Calculated properties

Stillinger-Weber (force field) predicts that rhombohedral ordered CdSe0.5Te0.5 (R3m, #160) has a lowest zone-center optical phonon frequency (negative if imaginary) of 62.64 cm^-1. PET-OMAD-S (machine-learned potential) predicts that tetragonal ordered Ta0.5Nb0.5Ru (P4/mmm, #123) has a lowest zone-center optical phonon frequency (negative if imaginary) of 111.7 cm^-1. PBE+D3(BJ) gives 3R-MoSe2 (ε_biax = -1% in the (0001) plane) a lowest zone-center optical phonon frequency (negative if imaginary) of 169.3 cm^-1, a mean clamped-ion dielectric constant of 14.52 and a long-wavelength index of refraction (isotropic average) of 3.810. As measured, unstrained MoSe2 (2H, P63/mmc) has an electronic permittivity of 17.1 (in the basal plane, infrared reflectivity) and a refractive index of 3.26 (at 400 nm, Kramers-Kronig reflectivity). GGA-PBEsol gives Ruddlesden-Popper Sr2SnO4 (I4/mmm, #139) (ε_biax = -1.2% in the (100) plane) a lowest zone-center optical phonon frequency (negative if imaginary) of 81.11 cm^-1. PET-OMat-S (machine-learned potential) predicts that orthorhombic Na9Si4 (Cmcm, #63) has a lowest zone-center optical phonon frequency (negative if imaginary) of 19.74 cm^-1. GGA-PBE gives tetragonal Pt2ZnAg (P4/mmm, #123) (ε_biax = -3% in the (001) plane) a lowest zone-center optical phonon frequency (negative if imaginary) of 102.4 cm^-1. GGA-PBE predicts that tetragonal Mg3STe2 (I-4m2, #119) has a lowest zone-center optical phonon frequency (negative if imaginary) of 49.79 cm^-1. MACE-MPA-0+D3(BJ) (machine-learned potential) predicts that rhombohedral Bi2Te2S (R3m, #160) has a lowest zone-center optical phonon frequency (negative if imaginary) of 44.09 cm^-1. PET-OMat-S (machine-learned potential) predicts that trigonal Sc4InBP6 (P3m1, #156) has a lowest zone-center optical phonon frequency (negative if imaginary) of -180.1 cm^-1. PBE+D3(BJ) gives hcp Mg (P63/mmc) (+3% biaxial strain in the (10-10) plane, other dimensions held) a lowest zone-center optical phonon frequency (negative if imaginary) of 120.3 cm^-1. PET-MAD-S 1.6 (machine-learned potential) predicts that trigonal WMoCSi (P3m1, #156) has a lowest zone-center optical phonon frequency (negative if imaginary) of 161.3 cm^-1. PBE+D3(BJ) predicts that hexagonal WSSe (P-6m2, #187) (-2.4% equibiaxial strain in (0001), other strain components zero) has a lowest zone-center optical phonon frequency (negative if imaginary) of 22.06 cm^-1. rigid-ion Morse (force field) gives cassiterite (SnO2) (ε_biax = +3.6% in the (001) plane) a lowest zone-center optical phonon frequency (negative if imaginary) of 163.8 cm^-1. PET-OMAD-S (machine-learned potential) predicts that cubic Sr6N2BiP (Fm-3m, #225) has a lowest zone-center optical phonon frequency (negative if imaginary) of -48.84 cm^-1. SevenNet-l3i5 (machine-learned potential) predicts that cubic WO3 (uniaxial strain ε = -0.8% along [001]) has a lowest zone-center optical phonon frequency (negative if imaginary) of -129.1 cm^-1. GGA-PBEsol predicts that a two-dimensional crystal of ordered W0.5Mo0.5S2 (at the lattice parameters of WMoSe4) has a lowest zone-center optical phonon frequency (negative if imaginary) of 133.1 cm^-1. GFN1-xTB (tight binding) gives monoclinic ordered Ge0.25Si0.75 (P2/m, #10) (uniaxial strain ε = -0.5% along [100]) a lowest zone-center optical phonon frequency (negative if imaginary) of 67.43 cm^-1. SevenNet-l3i5 (machine-learned potential) gives monoclinic MnFe5Co (Cm, #8) a lowest zone-center optical phonon frequency (negative if imaginary) of 130.8 cm^-1. GGA-PBE gives WTaCAl (R3m) a lowest zone-center optical phonon frequency (negative if imaginary) of 120.7 cm^-1. GGA-PBE predicts that alpha-Ti (P63/mmc) (-2.4% biaxial strain in the (0001) plane) has a lowest zone-center optical phonon frequency (negative if imaginary) of 124.3 cm^-1. MACE-MPA-0+D3(BJ) (machine-learned potential) predicts that rhombohedral MgGeN2 (R3m, #160) (ε_biax = -1.6% in the (0001) plane) has a lowest zone-center optical phonon frequency (negative if imaginary) of 130.6 cm^-1. GGA-PBE gives trigonal BaSr2MgGe2O8 (P-3m1, #164) a lowest zone-center optical phonon frequency (negative if imaginary) of -100.6 cm^-1. REBO (force field) predicts that a sheet of MoS2 (-1.6% biaxial strain in its plane) has a lowest zone-center optical phonon frequency (negative if imaginary) of 282.5 cm^-1. GGA-PBEsol predicts that trigonal MgCuZnO3 (P3m1, #156) has a lowest zone-center optical phonon frequency (negative if imaginary) of 72.94 cm^-1.